First-principles data

Compound  Space group  Case  Theory  Remark  Result
an interstitial O2 molecule in amorphous In-Ga-Zn oxide (In:Ga:Zn = 2:3:1)  -  charge 0, as a triplet O2 molecule, with O bonded to In at 2.53 Å, and O bonded to no metal  r²SCAN  a learned potential made the glass  d(O–O) 1.208 angstrom; highest harmonic vibrational frequency of the defect atoms (host fixed) 1562 1/cm; average Bader charge of those O atoms -0.05 e
one Ca atom on a free-standing 1H-MoS₂ sheet with an isolated Mo vacancy  -  -  HSE06+rVV10 on r²SCAN+rVV10 geometries  the same calculation in r2SCAN+rVV10 missed its lab check  E_sheet + E_free atom − E_sheet+atom at the most stable site 7.08 eV; ΔE_TS for atom permeation, referenced to the gas-phase atom -5.32 eV; energy of the lowest-energy site referenced to the adatom on the pristine sheet -5.53 eV; transition-state energy for passing through the sheet, relative to an adatom on the pristine sheet -3.77 eV
H-transfer step N₂H₄(ad) + hfac(ad) → NH₂NH(ad) + hfacH(ad) on the (211) facet of Rh  -  Hhfac: hexafluoroacetylacetone (enol), hfac: hexafluoroacetylacetonate  RPBE//rev-vdW-DF2  not checked against measurements  reaction energy E_rxn, non-interacting separate adsorbates -0.44 eV
amorphous phase of In-Ga-Zn-O with 5:1:6 cation stoichiometry  -  In atom (bonded to 5 O; to 6 O without the defect; 3.35 Å from the defect) at an O vacancy (charge +2; the missing O was bonded to 2 In and 1 Ga; nearest metals In at 2.2 Å, Ga at 2.5 Å, Zn at 3.2 Å, Zn at 3.3 Å and In at 3.3 Å)  HSE06 on r²SCAN geometries  such values missed their lab check, which had only other elements; a learned potential made the glass; includes a lasting rearrangement of the glass  C_Q (e²qQ/h) of ¹¹⁵In -283 MHz
bare NiAl(110)  -  C atom (in CH3Cl2Si; bonded to 3 H and Si) of reacted SiMeCl3 (split into CH3Cl2Si (on Ni) and Cl (on Al and Ni)), coverage 1.08 per nm²  RPBE ΔSCF on r²SCAN+rVV10 geometries  its lab check passed, but had no case like this; other products may be lower  C 1s core-level binding energy (CLBE, Fermi-level reference, aligned to one measured peak) 284.04 eV
surface-bound SiCl₄ on silicon-terminated Mo₃Si(110)  -  -  optB88-vdW//rev-vdW-DF2  the same calculation in rev-vdW-DF2 missed its lab check on binding energies  ΔG_ads (harmonic approximation, 200 °C, 10 Pa) 0.63 eV; ΔG_ads (harmonic approximation, 300 °C, 10 Pa) 0.86 eV; ΔG_ads (harmonic approximation, 400 °C, 10 Pa) 1.09 eV
amorphous phase of In-Ga-Zn-O with 3:1:1 cation stoichiometry  -  Ga atom (bonded to 4 O; 3.43 Å from the defect) at an O vacancy (charge 0; the missing O was bonded to 2 In and 1 Zn; nearest metals In at 2.0 Å, Zn at 2.1 Å, In at 2.6 Å, In at 2.7 Å and Ga at 3.4 Å)  r²SCAN  such values missed their lab check; a learned potential made the glass; it may ionize in a larger cell  ⁷¹Ga quadrupolar coupling constant C_Q 24.7 MHz; electric-field-gradient (EFG) asymmetry η 0.33
anatase TiO2 with 1 Ba for Ti and 2 Ta for Ti in 16 formula units  -  lowest arrangement found, stress-free, space group P1, the ideal anatase cell's axes a ≤ b  GGA-PBEsol  the same calculation in r2SCAN+rVV10 missed its lab check; the cell is polar, so this may be a frozen ferroelectric's response  soft-mode frequency along the a axis 195 1/cm; polar soft-mode frequency ω_SM along b 143 1/cm; frequency of the soft mode polarized along c 302 1/cm; relative weight of the soft mode in the phonon part of the permittivity (E ∥ a) 0.12; fraction of the b-axis ionic permittivity due to the soft mode 0.10; soft-mode share of the c-axis lattice permittivity 0.26
second transition state in the aqueous cleavage of the Si-O bond of Si(OSi(OH)3)2F-OSi(OH)3 (a cluster model of SiO2) by water  -  3 further explicit waters, in pure water, associative path; at this point: H transfer  ωB97M-V/SMD//B3LYP-D4  -  WBI(Si–O_leaving) 0.67; IAO charge on the central Si atom 1.95 e; net atomic charge of the leaving O from IAO population analysis -1.02 e
rutile VO2  P42/mnm  -  rev-vdW-DF2  not checked against measurements; has imaginary modes; open d shells are described poorly without a U  free energy of formation at 200 °C from solid vanadium and O₂ gas at 1 bar, with harmonic phonons -2.230 eV atom⁻¹; free energy of formation at 300 °C from solid vanadium and O₂ gas at 1 bar, with harmonic phonons -2.172 eV atom⁻¹; free energy of formation at 400 °C from solid vanadium and O₂ gas at 1 bar, with harmonic phonons -2.116 eV atom⁻¹
ferroelectric lithium metatantalate  No. 161  F interstitial defect (Fᵢ)  r²SCAN  the spin is unsure; a lower state may be missing; the guest may have taken a host atom's site  unpaired-spin count for q = +3 0.0; unpaired-spin count for q = +2 1; unpaired-spin count for q = +1 0.0; local magnetic moment on the F atom in charge state +2, within its PAW sphere 0.00 Bohr magnetons
H₃O⁺-mediated Ti–O bond hydrolysis in Ti(OH)₂F–OTi(OH)₃ (TiO₂ cluster model) in aqueous solution  -  3 further explicit waters, etchant at 1 mol/L, hydrolysis  ωB97M-V/C-PCM//B3LYP-D4  this method missed its lab check; the change with temperature is unreliable; the metal has fewer neighbors than in many solids, so may react far more easily than its film; the metal may hold too few waters; ωB97M-V's barriers on metals are below measured ones; forms with a further bridge, which can be much lower, were left out  log10 k (Eyring, per bond, k in s⁻¹, 80 °C, 1 M etchant) 6.4; log10 k (Eyring, per bond, k in s⁻¹, 160 °C, 1 M etchant) 5.5
BaF₂(111)  -  reaction Ba(acac)* + F* + Sn(acac)2(g) → Ba(acac)2* + SnF(acac)(g) at a top Ba atom (originally bonded to 7 F), 1.48 nm² cell  ωB97M-V//r²SCAN+rVV10  not checked against measurements  ΔE_uptake of the ligand -0.12 eV
amorphous HfO₂ with 6.7 OH/nm²  -  reaction Hf(NMe2)4 → HfC8H24N4(H)* (in which the surface's O-H bond parts, with what it took from the surface in brackets; Hf(NMe2)4 = tetrakis(dimethylamido)hafnium), 1.19 nm² cell  optB88-vdW//r²SCAN+rVV10  r2SCAN+rVV10 missed its lab check on barriers; from a constrained structure, not a true saddle; one patch of a glass that a learned potential made  apparent activation energy relative to the separated reactants -2.28 eV
reduced-density amorphous InGaZnO₄ (ρ = 4.75 g cm⁻³)  -  O atom (bonded to 1 In, 1 Ga and 1 Zn; 3.08 Å from the defect) at an O vacancy holding one H (charge +1; as H on metal; the missing O was bonded to 2 In and 1 Ga; nearest metals Ga at 1.8 Å, In at 2.3 Å, In at 2.7 Å, Zn at 3.2 Å and In at 3.5 Å)  HSE06 on r²SCAN geometries  such values missed their lab check; a learned potential made the glass  oxygen-17 quadrupolar coupling C_Q 6.05 MHz
H interstitial in amorphous In-Ga-Zn-O (In:Ga:Zn = 1:3:2)  -  charge +1, as a hydroxyl whose O is bonded to In at 2.09 Å, In at 2.16 Å, with the next O 1.76 Å from H  r²SCAN  a learned potential made the glass; this method's wavenumbers just missed their lab check  ω(O-H), harmonic stretch 3292 1/cm; d_O-H 0.986 angstrom; Bader charge on H 0.60 e
clean Si(111)-2×2 with adatoms  -  band of the Si-Cl stretch of Cl bonded to Si (2 modes per cell) at the reacting site after the step SiH2Cl2(g) → SiH2Cl* + Cl* (at an adatom and the nearest rest atom (bare Si and bare Si)), 1.5 nm² cell  r²SCAN+rVV10  the product may have lower forms  avg. bond length (stretching bonds) 2.071 angstrom; bond-projected interatomic force constant in Cartesian coordinates 13.7 eV/Å²; contribution of the assigned motion to the band 78 %
amorphous In-Ga-Zn oxide (In:Ga:Zn = 1:3:6)  -  H atom (neighbours Zn at 1.81 Å (which has 4 O); nearest O at 2.33 and 2.39 Å) with the most spin in its sphere at interstitial H (charge 0; as H on metal; nearest metals Zn at 1.8 Å, Zn at 2.4 Å, Ga at 2.7 Å, Ga at 2.8 Å and In at 3.3 Å)  r²SCAN  a learned potential made the glass; the structure isn't a minimum in HSE06; this form is never the stable one in HSE06  l = 0 component of the spin population in the atom's PAW augmentation sphere 0.270 electrons
SiCl₃* → SiCl₂* + Cl* on the Si-terminated (10-11) surface of hexagonal MoSi₂  -  -  harmonic transition-state theory on RPBE//rev-vdW-DF2  the saddle is mainly another motion than the bond's breaking  log10 k_fwd (s⁻¹) at 200 °C 8.4; log10 k_fwd (s⁻¹) at 300 °C 9.1; log10 k_fwd (s⁻¹) at 400 °C 9.6; log10 of the reverse reaction rate per site in s⁻¹ at unit coverages and 300 °C 4.6
gas-phase dissociation AuCl(CNMe)⁺ → Au(CNMe)⁺ + Cl  -  CNMe: methyl isocyanide  ωB97M-V//ωB97X-D3(BJ)  not checked against measurements  E_diss at 0 K 1.71 eV
interstitial H near the interface of HfO2 on In-terminated InP(001)  -  1.5 Å into the InP from interface 2, the lower cation-terminated (001) face of InP against HfO2, bonded to 1 P at charge +1, bonded to 1 P at charge -1  HSE  one site in one model  net spin magnetic moment in charge state +1 0.00 Bohr magnetons; shortest bond length of the H atom, to P, charge state +1 1.406 angstrom; intrinsic atomic orbital (IAO) partial charge of H in charge state +1 0.01 e
wurtzite GaN doped with 33.3% La on the cation sites  -  (0001) film at -3% biaxial strain, one quasi-random Ga32La16N48 cell  r²SCAN+rVV10  -  volume/cation 27.52 Å³; lattice constant ratio (c/a) 1.724; average internal cell parameter u, in units of c 0.3706; mean biaxial stress (tension positive) -5.0 GPa
ordered Sc₀.₁₂₅Al₀.₈₇₅N  No. 8  La-on-Sc substitution (LaSc), an ordered alloy  HSE  -  q_min (lowest stable charge state) 0.00 e
rock salt ZnO with uncompensated vacancies on 2.08% of the O sites  -  stress-free, Zn48O47 cell  r²SCAN  the same calculation in r2SCAN+rVV10 missed its lab check  energy referenced to the wurtzite polymorph 217.0 meV per formula unit